Calculated properties

Crystal	Symmetry	Functional	Remark	Energy of mixing from HgSe and HgTe in the R3m structure [meV/atom]
Hg6Te5Se	Pm	MS-B86bl	doubtful: it includes the strain energy of another functional's geometry	5.494
Hg3TeSe2	Pm	r2SCAN	-	9.889
Hg₃SeTe₂	Pm	PBEsol	-	8.652